crystal	space group	system	theory	result
cubic antiperovskite Ca3SiO	-	-	DFT (r2SCAN)	D_calc 2.616 g/cm^3; avg. NN distance rNN 2.549 Å; a-axis length 4.707 Å; average nearest-neighbor distance at the 12-coordinate Si site 3.329 Å
monoclinic TaNbP2	Pm, monoclinic	-	DFT (r2SCAN)	D_calc 7.775 g/cm^3; avg. NN distance rNN 2.430 Å; a-axis length 6.194 Å; unit-cell parameter b 3.240 Å; lattice parameter c 10.72 Å; lattice angle β of the conventional cell 90.01 degrees
tetragonal ScTa	P4/mmm, tetragonal	-	DFT-PBE	D_calc 9.265 g/cm^3; avg. NN distance rNN 2.902 Å; a-axis length 2.902 Å; lattice parameter c 4.809 Å; average nearest-neighbor distance at the 12-coordinate Sc site 3.074 Å
cubic KCu3MnS4	P-43m, cubic	biaxial ε∥ = -0.75%, (001) plane	DFT-PBEsol	D_calc 3.743 g/cm^3; avg. NN distance rNN 2.297 Å; smallest first-neighbour distance of manganese 2.157 Å; maximum first-shell bond length around manganese 2.157 Å; strain component in the direction normal to (001) 1.291 %